Computed values

Q: What does RPBE on rescaled rev-vdW-DF2 geometries give for subsurface C_i beneath Co/Si-terminated CoSi2(110) (C: 1.2 at./nm², strongest-binding site 2.15–4.3 Å deep) (remark: the same calculation in rev-vdW-DF2 missed its lab check on pure metals; metastable, as a structure with a displaced host atom lies lower)?
A: The energy of absorption of carbon with respect to gaseous CH4 minus 2 H2 (negative when exothermic) is 4.08 eV and the relative energy vs. surface C is 1.44 eV.

Task: estimate the BEEF-vdW on rescaled rev-vdW-DF2 geometries result for chlorine interstitial in the subsurface region of tetragonal MoSi2(112) (Si-terminated) (most stable subsurface site within 2.15 Å of the surface, 1.2 Cl per nm²) (remark: the same calculation in rev-vdW-DF2 missed its lab check on pure metals; a host atom moved far off its site; metastable, as a structure with a displaced host atom lies over 1 eV lower).
Answer: E_abs of Cl (gas ref. HCl − 0.5 H2, exothermic negative) 7.18 eV and relative energy vs. surface Cl 8.66 eV

Task: estimate the BEEF-vdW on rescaled rev-vdW-DF2 geometries result for C absorbed interstitially just under the Al-terminated (001) surface of CuAl2 (θ phase) (most stable subsurface site within 2.15 Å of the surface, 1.4 C per nm²) (remark: the same calculation in rev-vdW-DF2 missed its lab check on pure metals).
Answer: energy of absorption of carbon with respect to gaseous CH4 minus 2 H2 (negative when exothermic) 2.70 eV and relative energy vs. surface C 0.59 eV

Q: What does rev-vdW-DF2 give for subsurface interstitial H under the Co/Si-terminated CoSi(100) surface (1.3 H atoms/nm², most stable site up to 2.15 Å deep) (remark: this method missed its lab check on pure metals; the clean slab may be magnetic)?
A: The hydrogen absorption energy E_abs referenced to gas-phase 1/2 H2 (negative values are exothermic) is 0.61 eV.

Q: What does BEEF-vdW on rescaled rev-vdW-DF2 geometries give for subsurface interstitial O under the Rh(110) surface (1.6 O atoms/nm², most stable site 2.15 to 4.3 Å deep) (remark: the same calculation in rev-vdW-DF2 missed its lab check on pure metals)?
A: The absorption energy (O referenced to gas-phase H2O − H2, negative = exothermic) is 3.52 eV and the relative energy vs. surface O is 3.21 eV.

Q: What does BEEF-vdW on rescaled rev-vdW-DF2 geometries give for B at a subsurface interstitial site of Al-terminated RuAl(100) (B: 1.4 at./nm², strongest-binding site 2.15–4.3 Å deep) (remark: the same calculation in rev-vdW-DF2 missed its lab check on pure metals)?
A: The E_abs = E(host + B) − E(host) − [E(BH3, gas) − 3/2 E(H2, gas)] is 0.08 eV and the relative energy vs. surface B is -0.66 eV.

Q: What does r2SCAN+rVV10 on rescaled rev-vdW-DF2 geometries give for subsurface interstitial N under the W(110) surface (1.8 N atoms/nm², most stable site 2.15 to 4.3 Å deep) (remark: the same calculation in rev-vdW-DF2 missed its lab check on pure metals)?
A: The E_abs = E(host + N) − E(host) − [E(NH3, gas) − 3/2 E(H2, gas)] is 2.28 eV and the relative energy vs. surface N is 3.38 eV.

Q: What does BEEF-vdW on rescaled rev-vdW-DF2 geometries give for interstitial H in the Pd(111) subsurface (H: 1.7 at./nm², strongest-binding site 2.15–4.3 Å deep) (remark: the same calculation in rev-vdW-DF2 missed its lab check on pure metals)?
A: The hydrogen absorption energy E_abs referenced to gas-phase 1/2 H2 (negative values are exothermic) is 0.12 eV and the relative energy vs. surface H is 0.46 eV.

Q: What does RPBE on rescaled rev-vdW-DF2 geometries give for interstitial H in the Pt(111) subsurface (most stable subsurface site within 2.15 Å of the surface, 2.1 H per nm²) (remark: the same calculation in rev-vdW-DF2 missed its lab check on pure metals)?
A: The hydrogen absorption energy E_abs referenced to gas-phase 1/2 H2 (negative values are exothermic) is 0.42 eV and the relative energy vs. surface H is 0.77 eV.

Q: What does BEEF-vdW on rescaled rev-vdW-DF2 geometries give for C at a subsurface interstitial site of Si-terminated NbSi2(10-12) (most stable subsurface site within 2.15 Å of the surface, 1.0 C per nm²) (remark: the same calculation in rev-vdW-DF2 missed its lab check on pure metals; a host atom moved far off its site)?
A: The energy of absorption of carbon with respect to gaseous CH4 minus 2 H2 (negative when exothermic) is 2.46 eV and the relative energy vs. surface C is 0.58 eV.

Task: estimate the r2SCAN+rVV10 on rescaled rev-vdW-DF2 geometries result for H at a subsurface interstitial site of Si-terminated C54-TiSi2(111) (axes a < b < c, 1.5 H atoms/nm², most stable site up to 2.15 Å deep) (remark: the same calculation in rev-vdW-DF2 missed its lab check on pure metals; the clean surface is partly reconstructed).
Answer: hydrogen absorption energy E_abs referenced to gas-phase 1/2 H2 (negative values are exothermic) 0.46 eV and relative energy vs. surface H 0.78 eV

Task: estimate the r2SCAN+rVV10 on rescaled rev-vdW-DF2 geometries result for subsurface N_i beneath Ni/Si-terminated NiSi(111) (axes b < a < c, 1.3 N atoms/nm², most stable site up to 2.15 Å deep) (remark: the same calculation in rev-vdW-DF2 missed its lab check on pure metals).
Answer: E_abs = E(host + N) − E(host) − [E(NH3, gas) − 3/2 E(H2, gas)] 1.91 eV and relative energy vs. surface N 1.76 eV

Q: What does rev-vdW-DF2 give for subsurface interstitial O under the Ru/Si-terminated CsCl-type RuSi(110) surface (most stable subsurface site within 2.15 Å of the surface, 1.4 O per nm²) (remark: this method missed its lab check on pure metals)?
A: The absorption energy (O referenced to gas-phase H2O − H2, negative = exothermic) is 2.95 eV and the relative energy vs. surface O is 3.18 eV.

Task: estimate the RPBE on rescaled rev-vdW-DF2 geometries result for subsurface H_i beneath Al/Ni-terminated NiAl(110) (most stable subsurface site within 2.15 Å of the surface, 1.4 H per nm²) (remark: the same calculation in rev-vdW-DF2 missed its lab check on pure metals).
Answer: hydrogen absorption energy E_abs referenced to gas-phase 1/2 H2 (negative values are exothermic) 0.71 eV and relative energy vs. surface H 0.92 eV

Task: estimate the BEEF-vdW on rescaled rev-vdW-DF2 geometries result for interstitial F in the Ru(0001) subsurface (F: 1.7 at./nm², strongest-binding site 2.15–4.3 Å deep) (remark: the same calculation in rev-vdW-DF2 missed its lab check on pure metals).
Answer: E_abs of F (gas ref. HF − 0.5 H2, exothermic negative) 5.93 eV and relative energy vs. surface F 6.32 eV

Q: What does r2SCAN+rVV10 on rescaled rev-vdW-DF2 geometries give for subsurface F_i beneath Al/Ir-terminated IrAl(110) (most stable subsurface site within 2.15 Å of the surface, 2.0 F per nm²) (remark: the same calculation in rev-vdW-DF2 missed its lab check on pure metals; a whole plane shifted sideways, so it may depend on the slab's size)?
A: The E_abs of F (gas ref. HF − 0.5 H2, exothermic negative) is 4.09 eV.